Task: estimate the r2SCAN result for Ca3Be2Si4 in C2/m.
Answer: ΔEf -0.47 eV atom⁻¹

Task: estimate the r2SCAN result for V4MoMn in P4/mmm.
Answer: ΔEf -0.10 eV atom⁻¹

Q: What does r2SCAN give for Ta8Ir in R-3, no. 148?
A: The ΔEf is -0.21 eV atom⁻¹.

Task: estimate the PBE0 result for Y15CoO16(O2)8 in Cm, no. 8.
Answer: ΔEf -2.93 eV atom⁻¹

Task: estimate the r2SCANh result for Ga16Al16BiAs31 in Fmm2, no. 42.
Answer: ΔEf -0.54 eV atom⁻¹

Q: What does r2SCAN+rVV10 give for SrIn6 in P4/nbm, no. 125?
A: The ΔEf is -0.29 eV atom⁻¹.

Q: What does r2SCAN+U give for BaMnGaF7 in C2/c, no. 15?
A: The ΔEf is -3.37 eV atom⁻¹.

Q: What does r2SCAN+rVV10 give for Ag2Al2TeS3 in C2?
A: The ΔEf is -0.75 eV atom⁻¹.

Q: What does r2SCAN give for LiDy2Ir2 in Immm, no. 71?
A: The ΔEf is -0.76 eV atom⁻¹.

Task: estimate the r2SCAN result for MnNbCl6 in P-31c, no. 163.
Answer: ΔEf -1.54 eV atom⁻¹

Q: What does r2SCAN give for U2Re3Si5 in P4/mnc?
A: The ΔEf is -0.50 eV atom⁻¹.

Q: What does r2SCAN give for Ca5Cu2N4 in P4/ncc, no. 130?
A: The ΔEf is -0.80 eV atom⁻¹.

Q: What does r2SCAN give for CuGeAsSe in R3m, no. 160?
A: The ΔEf is -0.19 eV atom⁻¹.

Q: What does r2SCAN+rVV10 give for ScInSe3 in R3m, no. 160?
A: The ΔEf is -1.30 eV atom⁻¹.

Task: estimate the r2SCAN+rVV10 result for α-tetraselenium tetranitride.
Answer: ΔEf 0.81 eV atom⁻¹
Experimentally, Se4N4 (phase not stated) has a formation enthalpy of 704 kJ/mol (298 K).

Task: estimate the r2SCAN result for Li9BaPd3 in C2/m.
Answer: ΔEf -0.25 eV atom⁻¹

Task: estimate the r2SCAN+rVV10 result for Cu2ZnSiTe2S2 in Fmm2, no. 42.
Answer: ΔEf -0.37 eV atom⁻¹

Task: estimate the r2SCAN result for ErNi2Ge2 in I4/mmm, no. 139.
Answer: ΔEf -0.71 eV atom⁻¹

Q: What does r2SCAN give for Zn2SiSe4 in I-4, no. 82?
A: The ΔEf is -0.69 eV atom⁻¹.

Q: What does r2SCAN+rVV10 give for La3N2Cl3 in Cmcm, no. 63?
A: The ΔEf is -2.38 eV atom⁻¹.

Q: What does r2SCAN give for YTh2 in P-6m2, no. 187?
A: The ΔEf is 0.03 eV atom⁻¹.

Task: estimate the HSEsol result for Ga4SnSb2Se in I-42m, no. 121.
Answer: ΔEf -0.24 eV atom⁻¹

Q: What does r2SCAN+rVV10 give for MoSI in F-43m?
A: The ΔEf is -0.74 eV atom⁻¹.

Q: What does r2SCAN give for Ba2Pd3P3 in Immm?
A: The ΔEf is -0.94 eV atom⁻¹.

Task: estimate the HSE06 result for CaZrGeO5 in P-1, no. 2.
Answer: ΔEf -2.84 eV atom⁻¹

Task: estimate the r2SCAN result for BaBiO(BO3) in Pnma, no. 62.
Answer: ΔEf -2.40 eV atom⁻¹

Q: What does r2SCAN+rVV10 give for KSnSb in P63mc?
A: The ΔEf is -0.43 eV atom⁻¹.

Task: estimate the r2SCAN result for Y2ZrO5 in Pnma.
Answer: ΔEf -3.77 eV atom⁻¹

Q: What does r2SCAN give for TiReB in Cmcm?
A: The ΔEf is -0.76 eV atom⁻¹.

Q: What does r2SCAN0 give for Sr23YZr4O32 in Cmmm, no. 65?
A: The ΔEf is -3.15 eV atom⁻¹.

Task: estimate the r2SCAN result for KUVO6 in P2_1/c, no. 14.
Answer: ΔEf -2.92 eV atom⁻¹

Task: estimate the r2SCAN result for LaYTe3 in Cmcm.
Answer: ΔEf -1.78 eV atom⁻¹